Calculated properties

| crystal | space group | system | theory | result |
|---|---|---|---|---|
| monoclinic Ta3W12Mo | C2/m | Zr_{W} defect (site 5 of 6), site fraction 1/36 | HSE06 | electronic density of states near the Fermi level (within about 0.4 eV) 0.349 states/eV per atom |
| rhombohedral Ta8Cr15Mo | R-3m | - | r²SCAN | electronic density of states near the Fermi level (within about 0.4 eV) 0.959 states/eV per atom |
| orthorhombic NiBi2O6 | Pnnm | neutral Bi_{i} defect, 36-atom supercell | HSE06 | electronic density of states near the Fermi level (within about 0.4 eV) 0.120 states/eV per atom |
| orthorhombic TiCoAl4 | Amm2 | neutral Va_{Al} defect (site 2 of 4), 36-atom supercell | HSE12s | electronic density of states near the Fermi level (within about 0.4 eV) 0.388 states/eV per atom |
| ZrV3C4 | R-3m | neutral V vacancy (site 1 of 2), 32-atom cell | HSE06 | electronic density of states near the Fermi level (within about 0.4 eV) 0.298 states/eV per atom |
| monoclinic Ta2W2MoRu5 | P2/m | - | HSE06 | electronic density of states near the Fermi level (within about 0.4 eV) 0.432 states/eV per atom |
| orthorhombic MgScPt4Si2 | Amm2 | neutral Va_{Pt} defect (site 2 of 2), 24-atom supercell | HSE06 | electronic density of states near the Fermi level (within about 0.4 eV) 0.278 states/eV per atom |
| monoclinic LaPtGe3 | P2/m | Al_{Ge} defect (site 2 of 3), x_Al = 16.7% | HSE06 | electronic density of states near the Fermi level (within about 0.4 eV) 0.301 states/eV per atom |
| tetragonal VRuAg2 | P4/nmm | - | r2SCAN+SOC | electronic density of states near the Fermi level (within about 0.4 eV) 0.512 states/eV per atom |
| tetragonal Hf4CuZn | P4/mcc | neutral Zn_{Hf} defect, 24-atom supercell | HSE06 | electronic density of states near the Fermi level (within about 0.4 eV) 0.733 states/eV per atom |
| YRhInGa4 | P4/mmm | - | TASK | electronic density of states near the Fermi level (within about 0.4 eV) 0.254 states/eV per atom |
| TaWS2Se2 | P3m1 | neutral Ta vacancy, 24-atom cell | r2SCAN+D3(BJ) | electronic density of states near the Fermi level (within about 0.4 eV) 0.248 states/eV per atom |
| cubic VIn4 | Im-3m | - | BEEF-vdW | electronic density of states near the Fermi level (within about 0.4 eV) 0.740 states/eV per atom; degree of spin polarisation around EF -30.07 %; largest single-site spin moment (m_max) 0.820 Bohr magnetons |
| hexagonal HfZrN2 | P-6m2 | Ti_{Hf} defect, site fraction 1/9 | HSE06 | electronic density of states near the Fermi level (within about 0.4 eV) 0.211 states/eV per atom |
| orthorhombic WTiMo2S8 | Pmm2 | - | OFR2 | electronic density of states near the Fermi level (within about 0.4 eV) 0.296 states/eV per atom |
| orthorhombic MnFe5Co6 | Immm | neutral B_{i} defect, 24-atom supercell | r2SCAN-L | electronic density of states near the Fermi level (within about 0.4 eV) 0.562 states/eV per atom; degree of spin polarisation around EF -46.00 %; total spin magnetic moment of the cell 53.48 Bohr magnetons; largest single-site spin moment (m_max) 3.127 Bohr magnetons |